Crystal & Symmetry & Functional & Total magnetic moment per atom [μB/atom] \\
\hline
PbHf7Zr8O32 & I-42m & r²SCAN & 0.00 \\